Experiment gives GeP (C2/m) a formation enthalpy of -21 kJ/mol, or -0.109 eV/atom (298.15 K). We ran PET-MAD (a learned potential that was trained on r2SCAN), at its own relaxed structure and not DFT's on monoclinic GeP in C2/m and found that its formation energy is 0.0 eV per atom.
We ran r2SCANh on delafossite LaCuO2 in R-3m and found that its formation energy is -2.5 eV per atom.